Calculated properties

[HSE06] SnPbS2 [#6] (remark: doubtful: it includes the strain energy of another functional's geometry): formation energy = -0.47 eV/atom
[HSE06] NbNiPd [#107]: formation energy = -0.34 eV/atom
[SevenNet-0 (machine-learned potential)] Sr2ZnCdC4N8 [#38]: formation energy = -0.49 eV/atom
[HSE06] SrNi2Si [#59]: formation energy = -0.51 eV/atom
[r2SCAN+rVV10] KAuO2 [#12]: formation energy = -0.95 eV/atom
[HSE06] LiHg2BSe4 [I-4]: formation energy = -0.46 eV/atom
[vdW-DF2] Ti3FeRh2 [#123] (remark: doubtful: it includes the strain energy of another functional's geometry): formation energy = -0.53 eV/atom
[RPA@r2SCAN] Li4CdN2 [R-3m]: formation energy = -0.33 eV/atom
[MACE-MPA-0 (machine-learned potential)] Y3IrZn2 [#123]: formation energy = -0.54 eV/atom
[MACE-MPA-0 (machine-learned potential)] ScTiFeRe3 [R3m]: formation energy = -0.22 eV/atom
[PBEsol] SiGe5 [P-4m2]: formation energy = 0.01 eV/atom
[HSE06] In2B2As3Sb [#8]: formation energy = 0.13 eV/atom